Computed values

Formula; Symmetry; System; Method; Result
FeSi2 (iron disilicide); Cmce, #64; pressurized to 2 GPa; HSE; "first-shell Fe bond distance (max.) 2.405 Å; ΔV/V_0 -0.955 %"
FePd4Ni4; C2/m, #12; (100) in-plane biaxial strain of +2%; GGA-PBEsol; "first-shell Fe bond distance (max.) 2.718 Å; relative change in the (100) interplanar spacing -1.428 %"
FePtNi14; Amm2, #38; (100) in-plane biaxial strain of -2.25%; GGA-PBEsol; "first-shell Fe bond distance (max.) 2.514 Å; relative change in the (100) interplanar spacing 1.486 %"
Fe2PdNi5; Pbam, #55; -; GGA-PBEsol; first-shell Fe bond distance (max.) 2.611 Å
Fe2Pd3Ni3; Pm; +1.5% biaxial strain in the (001) plane; GGA-PBEsol; "first-shell Fe bond distance (max.) 2.723 Å; relative change in the (001) interplanar spacing -1.056 %"
C5FeS5; C2/c; at 2 GPa; r2SCAN+rVV10; "first-shell Fe bond distance (max.) 1.783 Å; ΔV/V_0 -14.06 %"
MnFeGe; Pmmn, #59; (001) in-plane biaxial strain of +1.6%; GGA-PBEsol; "first-shell Fe bond distance (max.) 2.671 Å; relative change in the (001) interplanar spacing -1.161 %"
CoNiFe6; Cmmm; -; r²SCAN; first-shell Fe bond distance (max.) 2.488 Å
Ti2FeCo2; Immm, #71; -2% strain applied along the [001] axis; GGA-PBEsol; "first-shell Fe bond distance (max.) 2.316 Å; mean transverse strain ε_trans 0.625 %"
Ti6Fe5Al; Immm, #71; pressurized to 8 GPa; r²SCAN; "first-shell Fe bond distance (max.) 2.953 Å; ΔV/V_0 -3.861 %"
FeAuSb4; P2/m, #10; (001) in-plane biaxial strain of -3%; r²SCAN; "first-shell Fe bond distance (max.) 2.507 Å; relative change in the (001) interplanar spacing 1.500 %"
Fe3AlInSi3; P-1, #2; (001) in-plane biaxial strain of -1%; HSE; "first-shell Fe bond distance (max.) 2.862 Å; relative change in the (001) interplanar spacing 0.617 %"
Fe4Co3PdB4; Amm2, #38; -; GGA-PBEsol; first-shell Fe bond distance (max.) 2.703 Å
Fe4Co4PtNi; Amm2; at 10 GPa; GGA-PBEsol; "first-shell Fe bond distance (max.) 2.536 Å; ΔV/V_0 -4.514 %"
Fe3CoPt2Ni2; Pmmm, #47; +0.75% strain applied along the [100] axis; GGA-PBEsol; "first-shell Fe bond distance (max.) 2.596 Å; mean transverse strain ε_trans -0.275 %"
C10H10Fe; P21/c; at 3 GPa; r2SCAN+D3(BJ); "first-shell Fe bond distance (max.) 2.030 Å; ΔV/V_0 -13.99 %"